Calculated properties

crystal; system; theory; remark; piezo coefficient d33 [pm/V]; piezo coefficient d31 [pm/V]; piezo coefficient d15 [pm/V]; film piezoelectric modulus d33,f under substrate clamping, along c [pm/V]
Sr-Ge co-doped wurtzite GaN with 8.33% Sr and 8.33% Ge on the cation sites; stress-free, Ga40Sr4Ge4N48 SQS supercell, one configuration, monodomain; DFT-HSE06; the same calculation in r2SCAN+rVV10 missed its lab check; 3.1; -1.5; -3.9; 2.23